Simulation summary

Calculations on NiTbC2 (space group Amm2) with r2SCAN yield a resistivity at 300 K with current parallel to a of 37 μΩ cm, a resistivity ρb at T = 300 K of 94 μΩ cm and a resistivity ρc at T = 300 K of 140 μΩ cm. Calculations on TbRu3B2 (space group P6/mmm) with r2SCAN yield a resistivity at 300 K with current parallel to a of 49 μΩ cm and a resistivity ρc at T = 300 K of 25 μΩ cm. Calculations on Ta4Nb (space group I4/m) with PBEsol with spin–orbit coupling yield a resistivity at 300 K with current parallel to a of 21 μΩ cm and a resistivity ρc at T = 300 K of 17 μΩ cm. With r2SCAN, we obtain for InCuSm (space group P-62m) a resistivity at 300 K with current parallel to a of 56 μΩ cm and a resistivity ρc at T = 300 K of 23 μΩ cm. With PBEsol with spin–orbit coupling, we obtain for Pd3Tl2S2 (space group R-3m) a resistivity at 300 K with current parallel to a of 62 μΩ cm and a resistivity ρc at T = 300 K of 60 μΩ cm. Calculations on Ga5Pd2Sr (space group Immm) with r2SCAN yield a resistivity at 300 K with current parallel to a of 20 μΩ cm, a resistivity ρb at T = 300 K of 32 μΩ cm and a resistivity ρc at T = 300 K of 22 μΩ cm. Calculations on PtFe4 (space group I4/m) with PBEsol yield a resistivity at 300 K with current parallel to a of 4.5 μΩ cm and a resistivity ρc at T = 300 K of 3.8 μΩ cm. With r2SCAN, we obtain for NdCuSi (space group P63/mmc) a resistivity at 300 K with current parallel to a of 34 μΩ cm and a resistivity ρc at T = 300 K of 160 μΩ cm.